## Er₄Pt₉Al₂₄ in P-1
r²SCAN results
cell volume per atom: 16.8 Å3/atom

## ScHf₃Pt₂ in Pmc2₁
r²SCAN results
cell volume per atom: 20.2 Å3/atom

## Ni₁₂ZnGe₃ in P4/mmm
r²SCAN results
cell volume per atom: 11.0 Å3/atom

## Y₃ZnIn₂ in P4/mmm
r²SCAN results
cell volume per atom: 25.1 Å3/atom

## Mg₅InAl in P4/mmm
r²SCAN results
cell volume per atom: 23.2 Å3/atom

## C₂₀H₂₆N₄NiO₈ in P-1
r2SCAN+rVV10 results
cell volume per atom: 8.8 Å3/atom

## NiIr3 in R-3m
r²SCAN results
cell volume per atom: 13.4 Å3/atom

## PuTa₂O₇ in C2/m
r2SCAN+U results
cell volume per atom: 12.1 Å3/atom

## YbMnF₇ in P2₁
r2SCAN+U results
cell volume per atom: 12.9 Å3/atom

## La₂AgAu₄Ge₃ in P-4m2
r²SCAN results
cell volume per atom: 21.3 Å3/atom

## Rb4TlF5 in I4
r²SCAN results
cell volume per atom: 22.2 Å3/atom

## SrRuAs2 in P4/nmm
r²SCAN results
cell volume per atom: 22.3 Å3/atom

## CeIrPtSi₂ in P4/nmm
r²SCAN results
cell volume per atom: 17.4 Å3/atom

## Sc₂WIr₅B₂ in P4/mbm
r²SCAN results
cell volume per atom: 13.8 Å3/atom

## Y₆BiSe₅ in C2/m
r2SCAN+rVV10 results
cell volume per atom: 24.9 Å3/atom

## Ta3Mn4Ga in P4/mmm
r²SCAN results
cell volume per atom: 14.6 Å3/atom

## BaMg₃Rh in Pm-3m
r²SCAN results
cell volume per atom: 27.0 Å3/atom

## CaMg₆Cu₆ in Immm
r²SCAN results
cell volume per atom: 16.7 Å3/atom

## Er₅Ni₂Te₂ in Cmcm
r²SCAN results
cell volume per atom: 24.1 Å3/atom

## TmBiCl6 in C2
r2SCAN+rVV10 results
cell volume per atom: 29.8 Å3/atom

## InCrO₄Cl in C2/m
r²SCAN results
cell volume per atom: 17.4 Å3/atom

## CoNiPd in C2/m
r²SCAN results
cell volume per atom: 12.2 Å3/atom

## Co5AlO8 in R-3m
r2SCAN+U results
cell volume per atom: 9.5 Å3/atom

## Pt₂Zn₃ in Fdd2
r²SCAN results
cell volume per atom: 14.3 Å3/atom

## Cu₂Zn₃(AsO₄)₄ in P1
r²SCAN results
cell volume per atom: 12.4 Å3/atom

## CoZn₆ in Cmmm
r²SCAN results
cell volume per atom: 14.1 Å3/atom

## LaScSn in I4/mmm
r²SCAN results
cell volume per atom: 29.7 Å3/atom

## Rb2Na4Be2O5 in P42/mnm
r²SCAN results
cell volume per atom: 14.0 Å3/atom

## Li₂CeLuF₈ in I-4
r2SCAN+U results
cell volume per atom: 12.4 Å3/atom

## CaLa₂Au in Cmcm
r²SCAN results
cell volume per atom: 32.8 Å3/atom

## SrZnNi2F8 in Cmmm
r2SCAN+U results
cell volume per atom: 13.1 Å3/atom

## BaAuPuS₃ in Cmcm
r²SCAN results
cell volume per atom: 25.0 Å3/atom